Calculated properties

A Ge substitutional on Ga (Ge_Ga) in β-gallium oxide (Ga tetrahedral site, q = +1, defect density 1e20 cm⁻³, without phonon–carrier scattering) was studied in r2SCAN + T-matrix and Boltzmann transport (remark: this method missed its lab check on dopants that give free carriers; the longest shear waves are probably too slow), where its average defect scattering rate of 1 THz phonons from mass contrast alone equals 0.00014 ns⁻¹.
Within HSE06 (partly with r2SCAN force constants) + T-matrix and Boltzmann transport, a Mn substitutional on Mg (Mn_Mg) in MgO (magnesium oxide) (1×10^20 uncharged defects per cm³, each with 5 unpaired electrons) (remark: the same calculation in r2SCAN missed its lab check; leaves out scattering by the defect's spin or reorientation) is found to have an average defect scattering rate of 2 THz phonons from mass contrast alone of 0.17 ns⁻¹, an average defect scattering rate of 3 THz phonons from mass contrast alone of 1.1 ns⁻¹, an average defect scattering rate of 4 THz phonons from mass contrast alone of 5.8 ns⁻¹, an average defect scattering rate of 6 THz phonons from mass contrast alone of 120 ns⁻¹, an average defect scattering rate of 8 THz phonons from mass contrast alone of 42 ns⁻¹ and an average defect scattering rate of 12 THz phonons from mass contrast alone of 17 ns⁻¹.
Within PBEsol (partly with r2SCAN force constants) + T-matrix and Boltzmann transport, a B substitutional on Ga (B_Ga) in rhombohedral ZnInGaO4 (indium gallium zinc oxide) (R3m) (modeled as ordered, uncharged defects at 1E20/cm³) (remark: the same calculation in r2SCAN missed its lab check; the real, disordered material conducts heat much less well) is found to have an average defect scattering rate of 0.5 THz phonons from mass contrast alone of 0.0043 ns⁻¹, an average defect scattering rate of 1 THz phonons from mass contrast alone of 0.064 ns⁻¹, an average defect scattering rate of 1.5 THz phonons from mass contrast alone of 0.32 ns⁻¹, an average defect scattering rate of 2 THz phonons from mass contrast alone of 0.85 ns⁻¹, an average defect scattering rate of 3 THz phonons from mass contrast alone of 1.8 ns⁻¹ and an average defect scattering rate of 4 THz phonons from mass contrast alone of 5.7 ns⁻¹.
A Rh substitutional on Al (Rh_Al) in sapphire (alumina) (neutral point defects, number density 1·10²⁰ cm⁻³) was studied in r2SCAN + T-matrix and Boltzmann transport (remark: this method missed its lab check), where its average defect scattering rate of 2 THz phonons from mass contrast alone equals 0.72 ns⁻¹, its average defect scattering rate of 3 THz phonons from mass contrast alone equals 5.8 ns⁻¹, its average defect scattering rate of 4 THz phonons from mass contrast alone equals 42 ns⁻¹, its average defect scattering rate of 6 THz phonons from mass contrast alone equals 190 ns⁻¹, its average defect scattering rate of 8 THz phonons from mass contrast alone equals 82 ns⁻¹ and its average defect scattering rate of 12 THz phonons from mass contrast alone equals 42 ns⁻¹.
A Gd substitutional on Si (Gd_Si) in 4H-silicon carbide (4H polytype, quasicubic silicon site, -1 charge state, defect density 1 × 10²⁰ cm⁻³, without phonon-electron scattering) was studied in r2SCAN + T-matrix and Boltzmann transport (remark: this method missed its lab check on dopants that give free carriers), where its average defect scattering rate of 2 THz phonons from mass contrast alone equals 2.2 ns⁻¹, its average defect scattering rate of 3 THz phonons from mass contrast alone equals 21 ns⁻¹, its average defect scattering rate of 4 THz phonons from mass contrast alone equals 250 ns⁻¹, its average defect scattering rate of 6 THz phonons from mass contrast alone equals 180 ns⁻¹, its average defect scattering rate of 8 THz phonons from mass contrast alone equals 66 ns⁻¹ and its average defect scattering rate of 12 THz phonons from mass contrast alone equals 66 ns⁻¹.
Within r2SCAN + T-matrix and Boltzmann transport, an Y substitutional on Ge (Y_Ge) in rutile germanium dioxide (charge state -1, free-carrier scattering neglected, defect concentration 1 × 10²⁰ cm⁻³) (remark: this method missed its lab check on dopants that give free carriers; rough, as an atom is too loosely held to be harmonic) is found to have an average defect scattering rate of 1.5 THz phonons from mass contrast alone of 0.0082 ns⁻¹, an average defect scattering rate of 2 THz phonons from mass contrast alone of 0.028 ns⁻¹, an average defect scattering rate of 3 THz phonons from mass contrast alone of 0.19 ns⁻¹, an average defect scattering rate of 4 THz phonons from mass contrast alone of 1.2 ns⁻¹, an average defect scattering rate of 6 THz phonons from mass contrast alone of 6.6 ns⁻¹ and an average defect scattering rate of 8 THz phonons from mass contrast alone of 4.2 ns⁻¹.
Within PBEsol (partly with r2SCAN force constants) + T-matrix and Boltzmann transport, a Ru substitutional on In (Ru_In) in InP (indium phosphide) (charge state +1, free-carrier scattering neglected, defect concentration 1 × 10²⁰ cm⁻³) (remark: the same calculation in r2SCAN missed its lab check on dopants that give free carriers; from a small supercell, whose images affect the defect strongly) is found to have an average defect scattering rate of 0.5 THz phonons from mass contrast alone of 0.00087 ns⁻¹, an average defect scattering rate of 1 THz phonons from mass contrast alone of 0.021 ns⁻¹, an average defect scattering rate of 1.5 THz phonons from mass contrast alone of 0.28 ns⁻¹, an average defect scattering rate of 2 THz phonons from mass contrast alone of 1.8 ns⁻¹ and an average defect scattering rate of 3 THz phonons from mass contrast alone of 0.33 ns⁻¹.
Gd on Ga's site in wurtzite GaN (P63mc) (neutral, 1e20 defects/cm³) was studied in PBEsol (partly with r2SCAN force constants) + T-matrix and Boltzmann transport (remark: the same calculation in r2SCAN missed its lab check; from a small supercell, whose images affect the defect strongly), where its average defect scattering rate of 1 THz phonons from mass contrast alone equals 0.086 ns⁻¹, its average defect scattering rate of 1.5 THz phonons from mass contrast alone equals 0.52 ns⁻¹, its average defect scattering rate of 2 THz phonons from mass contrast alone equals 2.2 ns⁻¹, its average defect scattering rate of 3 THz phonons from mass contrast alone equals 35 ns⁻¹, its average defect scattering rate of 4 THz phonons from mass contrast alone equals 71 ns⁻¹ and its average defect scattering rate of 6 THz phonons from mass contrast alone equals 27 ns⁻¹.
O on As's site in zinc-blende AlAs (F-43m) (charge -1, O relaxed off the site, no free-carrier scattering, 1e20 defects/cm³) was studied in HSE06 (partly with r2SCAN force constants) + T-matrix and Boltzmann transport (remark: the same calculation in r2SCAN missed its lab check on dopants that give free carriers), where its average defect scattering rate of 0.5 THz phonons from mass contrast alone equals 0.0095 ns⁻¹, its average defect scattering rate of 1 THz phonons from mass contrast alone equals 0.15 ns⁻¹, its average defect scattering rate of 1.5 THz phonons from mass contrast alone equals 0.81 ns⁻¹, its average defect scattering rate of 2 THz phonons from mass contrast alone equals 2.8 ns⁻¹, its average defect scattering rate of 3 THz phonons from mass contrast alone equals 20 ns⁻¹ and its average defect scattering rate of 4 THz phonons from mass contrast alone equals 59 ns⁻¹.
Within PBEsol (partly with r2SCAN force constants) + T-matrix and Boltzmann transport, Cd on Ge's site in diamond-cubic Ge (Fd-3m) (charge -2, no free-carrier scattering, 1e20 defects/cm³) (remark: the same calculation in r2SCAN missed its lab check on dopants that give free carriers; the host's gap nearly or wholly closes in this functional; sensitive to a small gap between the defect's levels) is found to have an average defect scattering rate of 0.5 THz phonons from mass contrast alone of 0.0044 ns⁻¹, an average defect scattering rate of 1 THz phonons from mass contrast alone of 0.092 ns⁻¹, an average defect scattering rate of 1.5 THz phonons from mass contrast alone of 1.1 ns⁻¹, an average defect scattering rate of 2 THz phonons from mass contrast alone of 8.5 ns⁻¹, an average defect scattering rate of 3 THz phonons from mass contrast alone of 6.0 ns⁻¹ and an average defect scattering rate of 4 THz phonons from mass contrast alone of 2.2 ns⁻¹.
A La substitutional on B (La_B) in zinc-blende boron arsenide (neutral, La relaxed off-center, defect concentration 1 × 10²⁰ cm⁻³) was studied in r2SCAN + T-matrix and Boltzmann transport (remark: this method missed its lab check; rough, as an atom is too loosely held to be harmonic; its structure depends on the supercell's size), where its average defect scattering rate of 1.5 THz phonons from mass contrast alone equals 0.89 ns⁻¹, its average defect scattering rate of 2 THz phonons from mass contrast alone equals 3.9 ns⁻¹, its average defect scattering rate of 3 THz phonons from mass contrast alone equals 71 ns⁻¹, its average defect scattering rate of 4 THz phonons from mass contrast alone equals 130 ns⁻¹, its average defect scattering rate of 6 THz phonons from mass contrast alone equals 38 ns⁻¹ and its average defect scattering rate of 8 THz phonons from mass contrast alone equals 60 ns⁻¹.
A Mo substitutional on Al (Mo_Al) in AlN (aluminum nitride) (defect charge +1, spin moment 2 μB, concentration 1·10²⁰ cm⁻³, neglecting scattering by free electrons and holes) was studied in r2SCAN + T-matrix and Boltzmann transport (remark: this method missed its lab check on dopants that give free carriers; leaves out scattering by the defect's spin or reorientation), where its average defect scattering rate of 2 THz phonons from mass contrast alone equals 0.95 ns⁻¹, its average defect scattering rate of 3 THz phonons from mass contrast alone equals 7.3 ns⁻¹, its average defect scattering rate of 4 THz phonons from mass contrast alone equals 49 ns⁻¹, its average defect scattering rate of 6 THz phonons from mass contrast alone equals 190 ns⁻¹, its average defect scattering rate of 8 THz phonons from mass contrast alone equals 59 ns⁻¹ and its average defect scattering rate of 12 THz phonons from mass contrast alone equals 64 ns⁻¹.
A N substitutional on P (N_P) in zinc-blende boron phosphide (F-43m) (neutral point defects, number density 1·10²⁰ cm⁻³) was studied in PBEsol (partly with r2SCAN force constants) + T-matrix and Boltzmann transport (remark: the same calculation in r2SCAN missed its lab check), where its average defect scattering rate of 1.5 THz phonons from mass contrast alone equals 0.011 ns⁻¹, its average defect scattering rate of 2 THz phonons from mass contrast alone equals 0.035 ns⁻¹, its average defect scattering rate of 3 THz phonons from mass contrast alone equals 0.18 ns⁻¹, its average defect scattering rate of 4 THz phonons from mass contrast alone equals 0.59 ns⁻¹, its average defect scattering rate of 6 THz phonons from mass contrast alone equals 3.8 ns⁻¹ and its average defect scattering rate of 8 THz phonons from mass contrast alone equals 16 ns⁻¹.
Within PBEsol (partly with r2SCAN force constants) + T-matrix and Boltzmann transport, an O substitutional on N (O_N) in cubic boron nitride (charge state +1, free-carrier scattering neglected, defect concentration 1 × 10²⁰ cm⁻³) (remark: the same calculation in r2SCAN missed its lab check on dopants that give free carriers) is found to have an average defect scattering rate of 3 THz phonons from mass contrast alone of 0.00059 ns⁻¹, an average defect scattering rate of 4 THz phonons from mass contrast alone of 0.0019 ns⁻¹, an average defect scattering rate of 6 THz phonons from mass contrast alone of 0.011 ns⁻¹, an average defect scattering rate of 8 THz phonons from mass contrast alone of 0.037 ns⁻¹, an average defect scattering rate of 12 THz phonons from mass contrast alone of 0.27 ns⁻¹ and an average defect scattering rate of 16 THz phonons from mass contrast alone of 1.3 ns⁻¹.
Within PBEsol (partly with r2SCAN force constants) + T-matrix and Boltzmann transport, F on Si's site in diamond cubic Si (Fd-3m) (charge +1, F relaxed off the site, no free-carrier scattering, 1e20 defects/cm³) (remark: the same calculation in r2SCAN missed its lab check on dopants that give free carriers; from a small supercell, whose images affect the defect strongly; rough, as an atom is too loosely held to be harmonic) is found to have an average defect scattering rate of 1 THz phonons from mass contrast alone of 0.0033 ns⁻¹, an average defect scattering rate of 1.5 THz phonons from mass contrast alone of 0.018 ns⁻¹, an average defect scattering rate of 2 THz phonons from mass contrast alone of 0.063 ns⁻¹, an average defect scattering rate of 3 THz phonons from mass contrast alone of 0.69 ns⁻¹, an average defect scattering rate of 4 THz phonons from mass contrast alone of 3.9 ns⁻¹ and an average defect scattering rate of 6 THz phonons from mass contrast alone of 8.4 ns⁻¹.
A Sb substitutional on Ga (Sb_Ga) in GaAs (gallium arsenide) (charge state +2, free-carrier scattering neglected, defect concentration 1 × 10²⁰ cm⁻³) was studied in HSE06 (partly with r2SCAN force constants) + T-matrix and Boltzmann transport (remark: the same calculation in r2SCAN missed its lab check on dopants that give free carriers; the change in the bonds probably reaches beyond the atoms calculated; from a small supercell, whose images affect the defect strongly), where its average defect scattering rate of 0.5 THz phonons from mass contrast alone equals 0.0061 ns⁻¹, its average defect scattering rate of 1 THz phonons from mass contrast alone equals 0.13 ns⁻¹, its average defect scattering rate of 1.5 THz phonons from mass contrast alone equals 1.4 ns⁻¹, its average defect scattering rate of 2 THz phonons from mass contrast alone equals 15 ns⁻¹, its average defect scattering rate of 3 THz phonons from mass contrast alone equals 11 ns⁻¹ and its average defect scattering rate of 4 THz phonons from mass contrast alone equals 2.3 ns⁻¹.
F on As's site in zinc-blende InAs (F-43m) (charge +2, F relaxed off the site, no free-carrier scattering, 1e20 defects/cm³) was studied in r2SCAN + T-matrix and Boltzmann transport (remark: this method missed its lab check on dopants that give free carriers; the host's gap nearly or wholly closes in this functional; rough, as a distortion around the defect is nearly unstable), where its average defect scattering rate of 0.5 THz phonons from mass contrast alone equals 0.014 ns⁻¹, its average defect scattering rate of 1 THz phonons from mass contrast alone equals 0.31 ns⁻¹, its average defect scattering rate of 1.5 THz phonons from mass contrast alone equals 3.5 ns⁻¹ and its average defect scattering rate of 2 THz phonons from mass contrast alone equals 6.5 ns⁻¹.
Within PBEsol (partly with r2SCAN force constants) + T-matrix and Boltzmann transport, a substitutional Pt impurity (Pt_C) in cubic diamond (carbon) (defect charge -1, spin moment 3 μB, concentration 1·10²⁰ cm⁻³, neglecting scattering by free electrons and holes) (remark: the same calculation in r2SCAN missed its lab check on dopants that give free carriers; leaves out scattering by the defect's spin or reorientation; from a small supercell, whose images affect the defect strongly) is found to have an average defect scattering rate of 4 THz phonons from mass contrast alone of 38 ns⁻¹, an average defect scattering rate of 6 THz phonons from mass contrast alone of 1500 ns⁻¹, an average defect scattering rate of 8 THz phonons from mass contrast alone of 190 ns⁻¹, an average defect scattering rate of 12 THz phonons from mass contrast alone of 69 ns⁻¹, an average defect scattering rate of 16 THz phonons from mass contrast alone of 54 ns⁻¹ and an average defect scattering rate of 24 THz phonons from mass contrast alone of 80 ns⁻¹.
A Ge substitutional on Zn (Ge_Zn) in ZnO (zinc oxide) (charge state +2, free-carrier scattering neglected, defect concentration 1 × 10²⁰ cm⁻³) was studied in HSE06 (partly with r2SCAN force constants) + T-matrix and Boltzmann transport (remark: the same calculation in r2SCAN missed its lab check on dopants that give free carriers; the longest shear waves are probably too slow), where its average defect scattering rate of 0.5 THz phonons from mass contrast alone equals 0.00013 ns⁻¹ and its average defect scattering rate of 1 THz phonons from mass contrast alone equals 0.0021 ns⁻¹.
A Ga substitutional on Si (Ga_Si) in zinc-blende Ge0.5Si0.5 (ordered host, 1×10²⁰ defects per cm³ in charge state -1, excluding free-carrier scattering) was studied in r2SCAN + T-matrix and Boltzmann transport (remark: this method missed its lab check on dopants that give free carriers; the real, disordered material conducts heat much less well), where its average defect scattering rate of 0.5 THz phonons from mass contrast alone equals 0.0032 ns⁻¹, its average defect scattering rate of 1 THz phonons from mass contrast alone equals 0.058 ns⁻¹, its average defect scattering rate of 1.5 THz phonons from mass contrast alone equals 0.38 ns⁻¹, its average defect scattering rate of 2 THz phonons from mass contrast alone equals 2.0 ns⁻¹, its average defect scattering rate of 3 THz phonons from mass contrast alone equals 19 ns⁻¹ and its average defect scattering rate of 4 THz phonons from mass contrast alone equals 10 ns⁻¹.